DFT results

PET-MAD-S 1.6 (machine-learned potential) predicts that Pd3AgZn (C2/m, monoclinic) (remark: without LO-TO splitting) has a highest zone-center phonon frequency of 221 cm-1.